First-principles data

According to vdW-DF-cx, WCo4Al intermetallic (F-43m) (remark: doubtful) has a largest spin moment on one atom of 0.271 μB.
According to r2SCAN, NbHf2SiC4 (P3m1) has a density of 7.781 g/cm³, a mean distance to the nearest neighbour of 2.032 Å, a lattice constant a of 3.392 Å, a lattice constant c of 11.26 Å and a mean distance from the Hf site to its 4 nearest neighbours of 2.142 Å.
According to HSE06, Li2PbSnS2Se2 (P2) ((001) biaxial strain, ε = +0.75%) has a computed band gap of 2.7 eV.
According to r2SCAN+D3(BJ), Zr2PtS4Se2 (Cm) has a mean distance from the Pt site to its 6 nearest neighbours of 2.489 Å.